Calculated properties

Within r2SCAN+rVV10, one Cl2 molecule on free-standing graphene with a ten-atom hole (two fused rings) whose 8 rim atoms each carry one H (dissociated) (remark: Cl comes free of the sheet; one such state, which may not be the lowest) is found to have a Bader charge of the molecule's atoms together of -1.06 e, a shortest distance from the molecule's Cl to the sheet's C of 1.85 Å and a net spin moment of 0.00 μB.
Within r2SCAN+rVV10, one Cl2 molecule on free-standing monolayer h-BN with a ten-atom hole (two fused rings) whose 8 rim atoms each carry one H (the relaxed defect's two sides differ, and one is called the upper, dissociated) (remark: bonds of the sheet break open; the molecule pulls one of the sheet's atoms from its place; HCl comes free of the sheet; one such state, which may not be the lowest) is found to have a Bader charge of the molecule's atoms together of -1.07 e, a shortest distance from the molecule's Cl to the sheet's B of 1.81 Å, a shortest distance from the molecule's Cl to the sheet's H of 1.29 Å and a net spin moment of 0.00 μB.